First-principles data

Compound & Case & Functional & Remark & Result \\
\hline
non-crystalline In–Ga–Zn oxide with [In]:[Ga]:[Zn] = 1:1:4 & O atom (bonded to 1 Ga and 2 Zn; to 1 Ga and 3 Zn without the defect; 2.72 Å from the defect) at an O vacancy (charge 0; the missing O was bonded to 2 Ga and 2 Zn; nearest metals Ga at 1.5 Å, Ga at 1.6 Å, Zn at 2.5 Å, Zn at 2.8 Å and Zn at 3.3 Å) & r2SCAN & such values missed their lab check; a learned potential made the glass; includes a lasting rearrangement of the glass & C_Q(¹⁷O) 4.64 MHz; quadrupolar asymmetry parameter ηQ 0.17 \\
am-Ga2O3 & O atom (bonded to 3 Ga; to 2 Ga without the defect; 3.14 Å from the defect) at an O vacancy (charge 0; the missing O was bonded to 3 Ga; nearest metals Ga at 1.4 Å, Ga at 1.7 Å, Ga at 2.3 Å, Ga at 3.0 Å and Ga at 3.6 Å) & r2SCAN & such values missed their lab check; a learned potential made the glass & C_Q(¹⁷O) 4.88 MHz; quadrupolar asymmetry parameter ηQ 0.84 \\
am-In2O3 & O atom (bonded to 4 In; 3.12 Å from the defect) at an O vacancy holding two H (charge +2; as one H on metal and a hydroxyl; the missing O was bonded to 4 In; nearest metals In at 2.0 Å, In at 2.3 Å, In at 2.4 Å, In at 2.9 Å and In at 4.0 Å) & r2SCAN & such values missed their lab check; a learned potential made the glass & C_Q(¹⁷O) 3.35 MHz; quadrupolar asymmetry parameter ηQ 0.37 \\
amorphous Ga-Zn oxide (Ga:Zn = 1:1) & O atom (bonded to 1 Ga and 2 Zn at 1.82 to 1.95 Å) (the lower in coupling of 2 such), defect-free, quenched sample 6 & HSE06 on r2SCAN geometries & such values missed their lab check; a learned potential made the glass & C_Q(¹⁷O) 5.62 MHz \\
amorphous In-Zn oxide (In:Zn = 2:1) & O atom (bonded to 2 In and 1 Zn; to 2 In and 2 Zn without the defect; 3.03 Å from the defect) at interstitial H (charge -1; as a hydroxyl; nearest metals Zn at 2.4 Å, Zn at 2.7 Å, Zn at 2.7 Å, In at 2.8 Å and In at 2.9 Å) & r2SCAN & such values missed their lab check; a learned potential made the glass; it may ionize in a larger cell; metals trap two of the electrons, and in HSE06 such forms are almost never as stable as charge +1; includes a lasting rearrangement of the glass & C_Q(¹⁷O) 5.21 MHz; quadrupolar asymmetry parameter ηQ 0.06 \\
amorphous gallium zinc oxide with an atomic Ga:Zn ratio of 1:2 & O atom (bonded to 1 Ga and 2 Zn at 1.83 to 1.94 Å), defect-free, quenched sample 6 & HSE06 on r2SCAN geometries & such values missed their lab check; a learned potential made the glass & C_Q(¹⁷O) 4.66 MHz \\
am-InGaZnO4 & O atom (bonded to 2 In, 1 Ga and 1 Zn; 3.78 Å from the defect) at an O vacancy holding one H (charge -1; as H on metal; the missing O was bonded to 1 In, 2 Ga and 1 Zn; nearest metals Ga at 1.5 Å, Zn at 1.7 Å, In at 2.4 Å, Ga at 2.5 Å and Ga at 2.9 Å) & LAK on r2SCAN geometries & such values missed their lab check; a learned potential made the glass; it may ionize in a larger cell; metals trap two of the electrons, and in HSE06 such forms are almost never as stable as charge +1 & C_Q(¹⁷O) -3.53 MHz \\
amorphous gallium zinc oxide with an atomic Ga:Zn ratio of 5:1 & O atom (bonded to 3 Ga; 3.68 Å from the defect) at interstitial H (charge +1; as a hydroxyl; nearest metals Ga at 2.4 Å, Zn at 2.5 Å, Ga at 3.0 Å, Ga at 3.1 Å and Ga at 3.2 Å) & HSE06 on r2SCAN geometries & such values missed their lab check; a learned potential made the glass & C_Q(¹⁷O) 3.87 MHz \\
non-crystalline In–Ga–Zn oxide with [In]:[Ga]:[Zn] = 10:1:1 & O atom (bonded to 3 In; 3.80 Å from the defect) at an O vacancy holding one H (charge +1; as H on metal; the missing O was bonded to 1 In, 1 Ga and 1 Zn; nearest metals Ga at 1.8 Å, Zn at 2.0 Å, In at 2.2 Å, In at 3.3 Å and In at 3.7 Å) & LAK on r2SCAN geometries & such values missed their lab check; a learned potential made the glass; the structure isn't a minimum in HSE06 & C_Q(¹⁷O) 3.88 MHz \\
non-crystalline In–Ga–Zn oxide with [In]:[Ga]:[Zn] = 1:4:1 & O atom (bonded to 3 Ga; 3.63 Å from the defect) at an O vacancy holding one H (charge -1; as H on metal; the missing O was bonded to 2 Ga and 1 Zn; nearest metals Zn at 1.6 Å, Ga at 1.7 Å, Ga at 1.9 Å, Ga at 3.2 Å and Ga at 3.2 Å) & r2SCAN & such values missed their lab check; a learned potential made the glass; metals trap two of the electrons, and in HSE06 such forms are almost never as stable as charge +1 & C_Q(¹⁷O) 5.21 MHz; quadrupolar asymmetry parameter ηQ 0.04 \\
amorphous indium gallium oxide with an atomic In:Ga ratio of 1:5 & O atom (bonded to 3 Ga; to 2 Ga without the defect; 3.54 Å from the defect) at interstitial H (charge -1; as a hydroxyl; nearest metals Ga at 2.5 Å, Ga at 2.6 Å, Ga at 2.8 Å, Ga at 3.0 Å and Ga at 3.2 Å) & r2SCAN & such values missed their lab check; a learned potential made the glass; metals trap two of the electrons, and in HSE06 such forms are almost never as stable as charge +1; includes a lasting rearrangement of the glass & C_Q(¹⁷O) 3.20 MHz; quadrupolar asymmetry parameter ηQ 0.76 \\
non-crystalline In–Ga–Zn oxide with [In]:[Ga]:[Zn] = 3:1:1 & O atom (bonded to 1 In and 2 Ga at 1.81 to 2.17 Å), defect-free, quenched sample 7 & HSE06 on r2SCAN geometries & such values missed their lab check; a learned potential made the glass & C_Q(¹⁷O) 5.07 MHz \\